First-principles data

Task: estimate the r²SCAN+rVV10 on rev-vdW-DF2 geometries result for an ordered monolayer of the phosphonic acid C11H25O3P (R-PO(OH)2 → RPO3H* + H*, R = undecyl, H* on a surface anion) on pristine (111) face of Cu$_{2}$O (remark: not checked against measurements; a non-stoichiometric surface may be more stable; a small difference, which magnifies errors; at one density or more, not every molecule is bonded to the surface; at one density or more, protons moved, so the layer isn't quite the equation's product; at one density or more, includes a rearrangement of the surface).
Answer: reaction energy per added molecule (on going from 3.23 to 4.84 per nm², negative if favourable) -2.6 eV

Q: What does optB88-vdW//r²SCAN+rVV10 give for an inhibitor layer of butanethiol (bound by BuSH → C4H9S* + ½ H2) on bare Cu(110) (1.08 nm² cell) (remark: r2SCAN+rVV10 missed its lab check on layers' densities and losses)?
A: The reaction energy per added molecule (from 0 to 0.9 per nm²) is -1.75 eV, the reaction energy per added molecule (from 0.9 to 1.9 per nm²) is -1.91 eV, the reaction energy per added molecule (from 1.9 to 2.8 per nm²) is -2.03 eV, the reaction energy per added molecule (from 2.8 to 3.7 per nm²) is -1.74 eV, the reaction energy per added molecule (from 3.7 to 4.6 per nm²) is -1.77 eV and the reaction energy per added molecule (from 4.6 to 5.6 per nm²) is -1.08 eV.

Q: What does rev-vdW-DF2 give for an ordered monolayer of the alkene C20H40 (Si-H* + R-CH=CH2 → Si-CH2CH2R*, R = octadecyl) on H/Si(111) (1 ML, on-top sites) (remark: not checked against measurements; a small difference, which magnifies errors)?
A: The reaction energy per added molecule (on going from 3.13 to 3.91 per nm², negative if favourable) is -3.2 eV and the reaction energy per added molecule (on going from 3.91 to 5.21 per nm², negative if favourable) is 0.7 eV.

Q: What does HSE06-D3(BJ)//r²SCAN+rVV10 give for an inhibitor layer of 1-octanethiol (bound by OctSH + OH* → C8H17S* + H2O) on amorphous Al$_{2}$O$_{3}$ with 7.2×10¹⁴ OH/cm² (supercell area of 1.11 nm²) (remark: r2SCAN+rVV10 missed its lab check on layers' densities and losses; one patch of a glass that a learned potential made; the full layer is unfavourable at 200 °C and 100 Pa; the slab has a lower form)?
A: The reaction energy per added molecule (from 3.6 to 4.5 per nm²) is 0.14 eV and the reaction energy per added molecule (from 4.5 to 5.4 per nm²) is 0.11 eV.

Task: estimate the BEEF-vdW on rev-vdW-DF2 geometries result for an ordered monolayer of the thiol C11H24S (R-SH → RS* + H*, R = undecyl, H* on a surface anion) on bare ($\bar{1}$11) surface of the monoclinic polymorph of HfO$_{2}$ (remark: not checked against measurements; a small difference, which magnifies errors; at one density or more, protons moved, so the layer isn't quite the equation's product).
Answer: reaction energy per added molecule (on going from 2.29 to 4.58 per nm², negative if favourable) -0.7 eV

Task: estimate the r²SCAN+rVV10 on rev-vdW-DF2 geometries result for an ordered monolayer of the phosphonic acid C12H11O3P (R-PO(OH)2 → RPO3H* + ½ H2, R = biphenyl-4-yl) on W(110) (clean surface) (remark: not checked against measurements; a small difference, which magnifies errors).
Answer: reaction energy per added molecule (on going from 3.54 to 4.04 per nm², negative if favourable) -3.9 eV and reaction energy per added molecule (on going from 4.04 to 4.72 per nm², negative if favourable) -5.4 eV

Q: What does HSE06-D3(BJ)//r²SCAN+rVV10 give for an inhibitor layer of iodoethane (bound by EtI + H* → C2H5* + HI) on a-Si$_{3}$N$_{4}$ with 4.3 NH$_{2}$/nm² and 4.3 NH/nm² (supercell area of 1.16 nm²) (remark: r2SCAN+rVV10 missed its lab check on layers' densities and losses; one patch of a glass that a learned potential made; the slab has a lower form; this layer may not form)?
A: The reaction energy per added molecule (from 0 to 0.9 per nm²) is 0.11 eV, the reaction energy per added molecule (from 0.9 to 1.7 per nm²) is 0.16 eV, the reaction energy per added molecule (from 1.7 to 2.6 per nm²) is 0.20 eV, the reaction energy per added molecule (from 2.6 to 3.4 per nm²) is 0.16 eV and the reaction energy per added molecule (from 3.4 to 4.3 per nm²) is 0.10 eV.

Task: estimate the optB88-vdW//r²SCAN+rVV10 result for an inhibitor layer of ethanol (bound by EtOH + OH* → C2H5O* + H2O) on OH-terminated a-WO$_{3}$ (4.1 OH/nm²) as a model for tungsten native oxide (supercell area of 1.46 nm²) (remark: r2SCAN+rVV10 missed its lab check on layers' densities and losses; another form might fill its gaps; one patch of a glass that a learned potential made; this layer may not form).
Answer: reaction energy per added molecule (from 2.7 to 3.4 per nm²) -0.05 eV and reaction energy per added molecule (from 3.4 to 4.1 per nm²) 0.12 eV

Task: estimate the r²SCAN+rVV10 result for an inhibitor layer of chlorotrimethylsilane (bound by SiMe3Cl + H* → SiC3H9* + HCl) on amorphous SiO2 with 4.1 OH per nm² (1.45 nm² cell) (remark: this method missed its lab check on layers' densities and losses; one patch of a glass that a learned potential made; the slab has a lower form; this layer may not form).
Answer: reaction energy per added molecule (from 0 to 0.7 per nm²) -0.34 eV, reaction energy per added molecule (from 0.7 to 1.4 per nm²) -0.32 eV, reaction energy per added molecule (from 1.4 to 2.1 per nm²) -0.09 eV, reaction energy per added molecule (from 2.1 to 2.8 per nm²) 0.06 eV and reaction energy per added molecule (from 2.8 to 3.4 per nm²) 0.27 eV

Q: What does BEEF-vdW on rev-vdW-DF2 geometries give for an ordered monolayer of the alkyne C10H18 (R-C≡CH → RCC* + ½ H2, R = octyl) on Mo(110) (clean surface) (remark: not checked against measurements; a small difference, which magnifies errors)?
A: The reaction energy per added molecule (on going from 3.58 to 4.09 per nm², negative if favourable) is -3.2 eV and the reaction energy per added molecule (on going from 4.09 to 4.77 per nm², negative if favourable) is -2.6 eV.

Task: estimate the r²SCAN+rVV10 result for an inhibitor layer of diethyl sulfide (bound by Et2S → C2H5S* + C2H5*) on pristine (100) surface of TiN (supercell area of 1.78 nm²) (remark: this method missed its lab check on layers' densities and losses).
Answer: reaction energy per added molecule (from 0 to 0.6 per nm²) -1.61 eV, reaction energy per added molecule (from 0.6 to 1.1 per nm²) -1.63 eV, reaction energy per added molecule (from 1.1 to 1.7 per nm²) -1.55 eV and reaction energy per added molecule (from 1.7 to 2.2 per nm²) -1.33 eV

Q: What does r²SCAN+rVV10 give for an inhibitor layer of 1,3-dimethylimidazol-2-ylidene (bound by IMe → C5H7N2* + ½ H2) on bare (0001) face of ruthenium (supercell area of 1.57 nm²) (remark: this method missed its lab check on layers' densities and losses)?
A: The reaction energy per added molecule (from 0 to 0.6 per nm²) is -2.67 eV, the reaction energy per added molecule (from 0.6 to 1.3 per nm²) is -2.53 eV, the reaction energy per added molecule (from 1.3 to 1.9 per nm²) is -2.31 eV, the reaction energy per added molecule (from 1.9 to 2.5 per nm²) is -2.26 eV, the reaction energy per added molecule (from 2.5 to 3.2 per nm²) is -2.04 eV and the reaction energy per added molecule (from 3.2 to 3.8 per nm²) is -0.92 eV.

Q: What does rev-vdW-DF2//r²SCAN+rVV10 give for an inhibitor layer of (dimethylamino)trimethylsilane (bound by SiMe3(NMe2) + H* → SiC3H9* + C2H7N) on (2×1)-reconstructed Si$_{0.5}$Ge$_{0.5}$(100) with each dimer atom capped by one H (supercell area of 1.22 nm²) (remark: r2SCAN+rVV10 missed its lab check on layers' densities and losses; this layer may not form)?
A: The reaction energy per added molecule (from 0 to 0.8 per nm²) is -0.14 eV, the reaction energy per added molecule (from 0.8 to 1.6 per nm²) is -0.15 eV, the reaction energy per added molecule (from 1.6 to 2.4 per nm²) is 0.32 eV and the reaction energy per added molecule (from 2.4 to 3.3 per nm²) is 0.49 eV.